Simulation summary

hybrid DFT (HSE06) gives a germanium substitutional on gallium in ScRu₂Ga₂ (#127) (on 1 of 12 sublattice sites) a ΔE_sub of 0.10 eV.
DFT-PBEsol gives Ge substituting for Ga (site 1 of 2) in Sc3GaO6 (R-3) (1 in 4) a ΔE_sub of 2.50 eV.
DFT (LDA) gives a copper substitutional on manganese (site 2 of 4) in Nb₃WMn₈ (#156) (on 1 of 24 sublattice sites) (remark: doubtful: it includes the strain energy of another functional's geometry) a ΔE_sub of 0.61 eV.
r2SCAN+rVV10 gives a titanium substitutional on copper in CuO (#131) (on 1 of 16 sublattice sites) (remark: doubtful: it includes the strain energy of another functional's geometry) a ΔE_sub of -5.53 eV.
MACE-MPA-0 (machine-learned potential) gives a selenium substitutional on sulfur in a sheet of NbS₂ (on 1 of 24 sublattice sites) (remark: doubtful: the cells may differ in a second way, such as a distortion that only some of them made, so their differences needn't come from the stated change) a ΔE_sub of 0.26 eV.
hybrid DFT (HSE06) gives an antimony substitutional on magnesium in Mg₂AgInS₄ (#121) (on 1 of 10 sublattice sites) (remark: doubtful: it includes the strain energy of another functional's geometry) a ΔE_sub of 5.36 eV.
SevenNet-0 (machine-learned potential) gives a lead substitutional on silicon (5-fold site) in CaCu₄Si₃ (#123) (on 1 of 12 sublattice sites) a ΔE_sub of 1.05 eV.
PET-MAD-S 1.6 (machine-learned potential) gives Cl substituting for S (next to 1 Sn and 2 Ti) in a sheet of Hf2Ti2SnS10 (1 in 30) a ΔE_sub of -1.28 eV.
r2SCAN+D3(BJ)-ATM+SOC gives W substituting for Zr in Zr2GaSb3 (P-4m2) (1 in 8) a ΔE_sub of 2.96 eV.
DFT (r2SCAN) predicts that a lithium substitutional on molybdenum (site 1 of 2) in δ-MoN (#186) (on 1 of 16 sublattice sites) (remark: doubtful: a reported test of magnetic order or of stability may not show what is said of it) has a ΔE_sub of -0.73 eV.
PET-OMat-S (machine-learned potential) predicts that Ti substituting for Zr in Zr2MoGe2 (P4/mbm) (1 in 12) has a ΔE_sub of 0.48 eV.
DFT (r2SCAN) predicts that As substituting for Se (site 3 of 4) in TiMo3Se8 (Pmm2) (1 in 16) (remark: doubtful: it includes the strain energy of another functional's geometry) has a ΔE_sub of 1.54 eV.